Calculated properties

## thermal ALD of Cu on Cu(111) using Cu(acac)2 and O2, doses: 10 Pa for 2 s then 100 Pa for 10 s, with 5 s purges, acac: acetylacetonate
a mean-field microkinetic model on r²SCAN+rVV10//rev-vdW-DF2 (worse than guessing on published processes) results
remark: this model missed its lab check; the growth of metal is probably false, as such processes give oxides; the precursor already loosens a ligand as it lands; the model has no sink for the precursor's carbon, so any that stays limits growth; no sign that the precursor is stable; saturation is unsure, as dense layers rebuild the surface
maximum ALD window temperature in a 50–400 °C scan: 350 °C

## gas-phase dissociative electron attachment e⁻ + TeCl(OtBu) → TeCl + OtBu⁻
ωB97M-V//ωB97X-D3(BJ) results
remark: not checked against measurements
thermodynamic threshold energy at 0 K: 0.49 eV

## the gas-phase reaction MoCp2 + SiH3NHSiH3 → MoH(N(SiH3)2)Cp2, second reactant: a molecular model of an imide bridge; surface modeled: silicon nitride
transition-state theory with Eckart tunneling on PW6B95-D3(BJ)//ωB97X-D3(BJ) results
remark: not checked against measurements; needs a change of spin, so may be far slower; another path, which needs no crossing of spins, may set the rate
log10(k∞/cm³ molecule⁻¹ s⁻¹) at 100 °C on the singlet surface: -20.9
log10(k∞/cm³ molecule⁻¹ s⁻¹) at 200 °C on the singlet surface: -19.9
log10(k∞/cm³ molecule⁻¹ s⁻¹) at 300 °C on the singlet surface: -19.2
log10(k∞/cm³ molecule⁻¹ s⁻¹) at 400 °C on the singlet surface: -18.6

## zircon (ZrSiO4), P_Si, charge -1, atom: Si with 4 O at 1.67 to 1.71 Å and 1 P at 2.32 Å, 2.3 Å from the defect
HSE06 ΔSCF on r²SCAN geometries results
remark: such values missed their lab check; the frozen core may make Si's shifts 10 to 20% too large
binding-energy shift of the Si 2p photoemission peak from its position in the defect-free material: -0.52 eV

## gaseous AlCl(NEtMe), name: chloro(ethylmethylamido)aluminium
G0W0@ωB97X-D3(BJ)//ωB97X-D3(BJ) results
remark: not checked against measurements
binding energy of occupied level 7, counted from the highest, with levels of like energy grouped: 12.8 eV
binding energy of occupied level 8, counted from the highest, with levels of like energy grouped: 13.0 eV
binding energy of occupied level 9, counted from the highest, with levels of like energy grouped: 13.6 eV
binding energy of occupied level 10, counted from the highest, with levels of like energy grouped: 13.7 eV
binding energy of occupied level 11, counted from the highest, with levels of like energy grouped: 13.8 eV
binding energy of occupied level 12, counted from the highest, with levels of like energy grouped: 13.9 eV

## reaction Rh(EtCp)(chd)* → Rh(chd)* + (EtCp)* on Rh(211) precovered with 7.9 O per nm², 1.78 nm² cell, chd: 1,3-cyclohexadiene
rev-vdW-DF2 results
remark: this method missed its lab check on clean surfaces' barriers; the layer rearranges into a higher form than its reference, and a lower one may exist; an adsorbate's ring lies on the surface, and has nearly left its metal; a lower path may have been missed
ETS − EIS, with the adsorbed reactant as initial state: 0.63 eV

## γ-InSe (R3m) with 3.12 % of the In atoms substituted by Ge, i.e. 5.3×10²⁰ Ge per cm³, no SOC, bulk layered, periodic neutral dopants at the undoped r2SCAN+rVV10 lattice constants, 3m site beside 3 Se and 1 In, upper half of the layer in z
LAK on r²SCAN+rVV10 geometries results
remark: not checked against measurements; another form is close in energy, and other methods may prefer it
calculated gap between occupied and unoccupied bands of the doped supercell at the sampled k-points: 0.122 eV

## germanium, vanadium interstitial, at the measured lattice, charge +2, spin 3/2, about Td symmetry, nucleus: Ge with 4 Ge at 2.45 to 2.52 Å and 1 V at 2.86 Å, 2.86 Å from the atom with the most spin, mean of 6 alike
HSE06 hybrid DFT results
remark: the isotropic part lacks core polarization
⁷³Ge isotropic HF parameter a: 0.08 MHz
⁷³Ge anisotropic hf coupling A_aniso (A∥ = A_iso + 2A_aniso): -1.06 MHz

## gaseous ZrOCl2, name: dichlorooxozirconium
binary-encounter-Bethe (BEB) theory on G0W0 levels//ωB97X-D3(BJ) results
remark: not checked against measurements
total electron-impact ionization cross section Q_ion(100 eV): 12.3 Å²
total electron-impact ionization cross section Q_ion(200 eV): 9.78 Å²
total electron-impact ionization cross section Q_ion(500 eV): 5.75 Å²
total electron-impact ionization cross section Q_ion(1000 eV): 3.48 Å²

## the gas-phase dissociative electron attachment e⁻ + Ti(C5Me5)H3 → Ti(C5Me5)H2⁻ + H
B2GP-PLYP-D3(BJ)//ωB97X-D3(BJ) results
remark: not checked against measurements
thermodynamic threshold energy at 0 K: 1.90 eV

## H_i near HfO2/In-terminated InP(001), 1.3 Å into the InP from interface 2, the lower cation-terminated (001) face of InP against HfO2, bonded to 1 O at charge +1, bonded to 1 Hf + 1 In at charge -1
HSE06 hybrid DFT results
remark: one site in one model; shallow levels aren't counted; its depth differs with its charge
lowest-energy charge state over the entire InP bandgap: 1 e

## amorphous In-Ga-Zn-O (In:Ga:Zn = 1:1:2), O atom (bonded to 1 In and 2 Zn; 3.88 Å from the defect) at an O vacancy with one H 3.4 Å away (charge -1; as H on metal; the missing O was bonded to 1 Ga and 3 Zn; the metals nearest to the vacant site are Zn at 1.5 Å, Ga at 1.6 Å, Zn at 2.8 Å, Zn at 3.3 Å and Zn at 3.4 Å)
r2SCAN meta-GGA results
remark: such values missed their lab check; a learned potential made the glass; metals trap two of the electrons, and in HSE06 such forms are almost never as stable as charge +1
¹⁷O quadrupolar coupling constant C_Q: 5.72 MHz
quadrupole asymmetry parameter η: 0.23